{"formula": "Q³ α-cristobalite SiO2(101) surface (4.9 SiOH nm⁻²)", "case": "band of the symmetric N-C stretch of CH3 bonded to N (mixed with the N-N stretch of NH bonded to Hf and N; one mode per cell) at the reacting site after the step O-HfCl3* + Me2NNH2 → O-HfCl2(NHNMe2)* + HCl (earlier: HfCl4 binds at O-H and loses Cl as HCl), cell covering 1.6 square nanometres", "xc": "GGA-PBEsol", "remark": "the product may have lower forms", "average bond length for the stretching mode [Å]": 1.465}